First-principles data

hexagonal YHCl₂ in No. 194 by r2SCAN+D3(BJ) => electron band mass 1.55 mₑ
hexagonal PtCaO₃ in No. 186 by r²SCAN (remark: doubtful) => electron band mass 3.21 mₑ
tetragonal TaYO₄ in No. 115, lattice fixed to that of BiTaO₄ by r²SCAN (remark: doubtful) => electron band mass 0.78 mₑ
triclinic C₂ClNO in No. 2, pressure: 1 GPa by MGGAC => electron band mass 3.57 mₑ
CH3F2NOS in P-1, at 2 GPa by optB88-vdW => electron band mass 1.15 mₑ
monoclinic Al₇GaP₂As₆ in No. 6, (100) plane strained biaxially by +2% by LDA => electron band mass 0.19 mₑ
tetragonal Cu₂BeF₄ in No. 121 by optB88-vdW => electron band mass 0.72 mₑ
triclinic Cd₂CoC₁₀N₄O₈H₁₄Cl₄ in No. 2 by GGA-PBEsol (remark: doubtful) => electron band mass 5.10 mₑ